| Formula | System | Theory | Remark | (0/-1) charge transition level above the VBM of In0.5Ga0.5As [eV] | Ec − E(0/-1), In0.5Ga0.5As [eV] | (0/-1) charge transition level above the VBM of amorphous Al2O3 [eV] | Energy from the 0/-1 transition level up to the amorphous Al2O3 CBM [eV] |
|---|---|---|---|---|---|---|---|
| oxygen vacancy near the Al2O3/In0.5Ga0.5As(110) interface | 0.8 Å into the amorphous Al2O3 from interface 2, the lower (110) face of In0.5Ga0.5As against Al2O3, at a site bonded to 2 Al + 1 Ga | HSE | one site in one model; one charge is only metastable; includes a wider rearrangement of the stack; this method missed its lab check | 0.67 | -0.15 | 3.98 | 1.46 |